Simulation summary

Crystal	System	Method	Remark	Hill-averaged bulk modulus [GPa]	Arithmetic mean of the Voigt and Reuss shear moduli [GPa]
Pca2₁ ZrO$_2$ with 12.5% Y on cation sites and 6.25% F on anion sites	fully relaxed Zr$_{28}$Y$_4$O$_{60}$F$_4$ supercell, one special quasi-random structure	r²SCAN+rVV10	not checked against measurements	205	100
polar orthorhombic (Pca21) HfO2 with Te on 12.5% of the cation sites	stress-free, one quasi-random Hf28Te4O64 cell	GGA-PBEsol	not checked against measurements	204	103